Calculated properties

According to PET-OMat-S (machine-learned potential), NaLiPd6 [C2/m, no. 12] (ε_biax = -2% in the (001) plane) has a volume of 15.2 Å3/atom.
At the MACE-MPA-0 (machine-learned potential) level, CaBiI [Fmmm, no. 69] (at a pressure of 2 GPa) (remark: doubtful: it relaxed to a cell whose proportions differ from the given one's by over 8%) shows a volume of 33.2 Å3/atom.
At the MACE-MPA-0 (machine-learned potential) level, FeCoMn2 [F-43m, no. 216] (ε_biax = -2% in the (111) plane) shows a volume of 10.7 Å3/atom.
At the LDA level, Tl4AgAlH8 [Cmmm] shows a volume of 15.5 Å3/atom.